hexagonal HfCl3 (hafnium chloride) in P63/mcm, No. 193 / DFT-LDA (remark: doubtful) / density of states within about 0.2 eV of the Fermi energy 0.383 states/eV per atom
orthorhombic TaNb3As2P2 in Pmm2, No. 25, under biaxial strain of -1.2% in the (001) plane / GGA-PBEsol (remark: doubtful) / density of states within about 0.2 eV of the Fermi energy 0.119 states/eV per atom
rhombohedral TiSSe in R3m, No. 160 / PBE+D3(BJ) (remark: doubtful) / density of states within about 0.2 eV of the Fermi energy 0.250 states/eV per atom
SnGe in Fmmm, +4.5% biaxial strain in the (001) plane / LAK / density of states within about 0.2 eV of the Fermi energy 0.441 states/eV per atom / average Fermi velocity 8.225 10⁵ m/s / energy difference ΔE with respect to the unstrained lattice 31.43 meV per atom / average in-plane stress (tensile positive) 4.044 GPa
tetragonal K2AgFeH6 (potassium silver iron hydride) in P4/mmm, No. 123 / GGA-PBEsol / density of states within about 0.2 eV of the Fermi energy 0.484 states/eV per atom / spin polarisation of the electronic states near the Fermi level -80.58 % / maximum local spin moment 2.148 μ_B
trigonal NbSiC2 in P3m1, No. 156 / GGA-PBE / density of states within about 0.2 eV of the Fermi energy 0.249 states/eV per atom
tetragonal La2RuAlO6 (lanthanum ruthenium aluminum oxide) in P4/mmm, No. 123, under an applied pressure of 4.5 GPa / r2SCAN+rVV10 / density of states within about 0.2 eV of the Fermi energy 0.164 states/eV per atom / spin polarisation of the electronic states near the Fermi level -83.06 % / maximum local spin moment 0.749 μ_B
Cd2PtZn in P4/mmm, -3.6% biaxial strain in the (001) plane / GGA-PBEsol / density of states within about 0.2 eV of the Fermi energy 0.353 states/eV per atom / average in-plane stress (tensile positive) -3.894 GPa